Computed values

Rb2CaMgSb2 (space group P-4m2) / r²SCAN (remark: doubtful) / direction-averaged hole mass mh (harmonic mean): 0.889 m₀
K5AgO2Te (space group P4/mmm) / r²SCAN / direction-averaged hole mass mh (harmonic mean): 1.996 m₀ / maximum phonon frequency at Γ (simulation cell): 531.7 cm⁻¹